rev-vdW-DF2//r2SCAN+rVV10 gives MoOF4 adsorbed on non-crystalline TiO<sub>2</sub> with 4.1 surface OH groups per square nanometer (1.46 nm² cell) (remark: not checked against measurements; one patch of a glass that a learned potential made) a molecular adsorption energy (negative if bound) of -1.13 eV. optB88-vdW//r2SCAN+rVV10 gives tetrakis(dimethylamido)hafnium adsorbed on a full inhibitor layer of butylamine (bound by BuNH2 → C4H11N*; 1.7 per nm²), less one molecule per cell, on amorphous Si3N4 with 4.3 NH2 and 4.3 NH per nm² (1.16 nm² cell) (remark: not checked against measurements; one patch of a glass that a learned potential made; the slab has a lower form) a molecular adsorption energy (negative if bound) of -1.64 eV. optB88-vdW//r2SCAN+rVV10 predicts that tetrakis(dimethylamido)hafnium adsorbed on a full inhibitor layer of acetylacetone (enol) (bound by Hacac → C5H7O2* + ½ H2; 2.7 per nm²), less one molecule per cell, on W(110) (clean surface) (1.48 nm² cell) (remark: not checked against measurements) has a molecular adsorption energy (negative if bound) of -0.99 eV. HSE06-D3(BJ)//r2SCAN+rVV10 gives tetrakis(dimethylamido)hafnium adsorbed on a full inhibitor layer of CF3COOH (bound by CF3COOH + OH* → C2O2F3* + H2O; 3.4 per nm²), less one molecule per cell, on amorphous SiO2 with 4.1 OH per nm² (1.45 nm² cell) (remark: not checked against measurements; one patch of a glass that a learned potential made; the slab has a lower form) a molecular adsorption energy (negative if bound) of -0.68 eV. optB88-vdW//r2SCAN+rVV10 gives MoCl5 adsorbed on a full inhibitor layer of (dimethylamino)trimethylsilane (bound by SiMe3(NMe2) + H* → SiC3H9* + C2H7N; 2.5 per nm²), less one molecule per cell, on a-Si<sub>2</sub>N<sub>2</sub>O surface with 1.7 NH<sub>2</sub> nm⁻², 3.4 OH nm⁻² and 3.4 NH nm⁻² (1.18 nm² cell) (remark: not checked against measurements; one patch of a glass that a learned potential made; the slab has a lower form) a molecular adsorption energy (negative if bound) of -0.90 eV. optB88-vdW//r2SCAN+rVV10 gives tetrakis(dimethylamido)hafnium adsorbed on a full inhibitor layer of trimethoxy(propyl)silane (bound by Si(nPr)(OMe)3 + H* → SiC5H13O2* + CH4O; 2.3 per nm²), less one molecule per cell, on hydroxylated monoclinic ZrO<sub>2</sub> (-111) surface with a bridging OH density of 4.5 nm⁻² (1.33 nm² cell) (remark: not checked against measurements) a molecular adsorption energy (negative if bound) of -2.18 eV. r2SCAN+rVV10 predicts that H2O adsorbed on a full inhibitor layer of methanesulfonic acid (bound by MeSO3H + OH* → CH3SO3* + H2O; 4.2 per nm²) on non-crystalline HfO<sub>2</sub> with 6.7 surface OH groups per square nanometer (1.19 nm² cell) (remark: this method missed its lab check on layers' densities and losses; one patch of a glass that a learned potential made) has a molecular adsorption energy (negative if bound) of -1.01 eV. r2SCAN+rVV10 predicts that RuO4 adsorbed on a full inhibitor layer of aniline (bound by aniline → C6H6N* + ½ H2; 5.4 per nm²) on bare Cu(111) (1.48 nm² cell) (remark: not checked against measurements) has a molecular adsorption energy (negative if bound) of -0.63 eV. rev-vdW-DF2//r2SCAN+rVV10 predicts that tetrakis(dimethylamido)hafnium adsorbed on a full inhibitor layer of bis(dimethylamino)dimethylsilane (bound by SiMe2(NMe2)2 → SiC4H12N* + C2H6N*; 1.1 per nm²), less one molecule per cell, on bare TiN(100) surface (1.78 nm² cell) (remark: not checked against measurements) has a molecular adsorption energy (negative if bound) of -2.55 eV. r2SCAN+rVV10 predicts that MoCl5 adsorbed on a full inhibitor layer of butanal (bound by butanal → C4H7O* + ½ H2; 5.9 per nm²), less one molecule per cell, on Mo(110) (clean surface) (1.54 nm² cell) (remark: not checked against measurements; the adsorbed precursor is ionized, so this holds only at about one per cell) has a molecular adsorption energy (negative if bound) of -1.83 eV. optB88-vdW//r2SCAN+rVV10 gives MoF6 adsorbed on a full inhibitor layer of butylphosphonic acid (bound by BuPO3H2 + OH* → PC4H10O3* + H2O; 5.4 per nm²) on amorphous Al2O3 with 7.2 OH per nm² (1.11 nm² cell) (remark: not checked against measurements; one patch of a glass that a learned potential made; the reference layer relaxed to a lower form; the slab has a lower form) a molecular adsorption energy (negative if bound) of -0.49 eV. r2SCAN+rVV10 predicts that MoCl5 adsorbed on a full inhibitor layer of 3-hexyne (bound by hexyne → C6H9* + ½ H2; 3.4 per nm²), less one molecule per cell, on Co(0001) (clean surface) (1.47 nm² cell) (remark: not checked against measurements) has a molecular adsorption energy (negative if bound) of -3.25 eV. r2SCAN+rVV10 gives tetrakis(dimethylamido)hafnium adsorbed on a full inhibitor layer of pyridine (bound by pyridine → pyridine*; 2.5 per nm²), less one molecule per cell, on Ru(0001) (clean surface) (1.57 nm² cell) (remark: not checked against measurements) a molecular adsorption energy (negative if bound) of -1.29 eV. rev-vdW-DF2//r2SCAN+rVV10 gives HfCl4 adsorbed on a full inhibitor layer of acetylacetone (enol) (bound by Hacac → C5H7O2* + ½ H2; 2.4 per nm²) on Pt(111) (clean surface) (1.67 nm² cell) (remark: not checked against measurements) a molecular adsorption energy (negative if bound) of -0.82 eV. HSE06-D3(BJ)//r2SCAN+rVV10 gives B2H6 adsorbed on bare Si(100) in the p(2×2) buckled-dimer reconstruction (1.18 nm² cell) (remark: not checked against measurements) a molecular adsorption energy (negative if bound) of -0.50 eV.